First-principles data

We ran LAK with a full core hole on r²SCAN geometries on an O atom (neighbours Ga at 1.87 Å (which has 4 O), In at 2.14 Å (6 O), In at 2.25 Å (6 O), In at 2.33 Å (6 O)) in melt-quenched amorphous InGaZnO4 (quench rate 270 K/ps) (defect-free, melt-quenched sample 3, broadened by 1 eV, energy scale aligned to the experimental peak of ZnO) (remark: not checked against measurements; a learned potential made the glass) and found that its oxygen K-edge photoabsorption cross section at peak 1 of 3 is 1.19 Mb, its absolute height of the 2nd of 3 peaks in the oxygen K-edge absorption spectrum is 1.11 Mb and its absolute height of the 3rd of 3 oxygen K-edge absorption peaks is 0.30 Mb.